First-principles data

| compound | space group | case | theory | remark | magnetic moment per atom [μB/atom] |
|---|---|---|---|---|---|
| FeO$_4$Pt | Imm2, orthorhombic | - | LDA | - | 0.0 |
| CoHfIrZr | F-43m, cubic | - | r2SCAN+rVV10 | not the ground state | 0.4 |
| FePdPt$_2$ | Pmmm, orthorhombic | cell parameters taken from FePt$_2$Ni | HSE | - | 1.1 |
| LaFe4Al8 | I4/mmm | spins ferromagnetic | r²SCAN | - | 0.6 |